## BaCa3Ag4Sn4 [C2]
r2SCAN results
avg. distance from Ba to its 12 NNs: 3.465 Å
avg. distance from Ca to its 12 NNs: 3.404 Å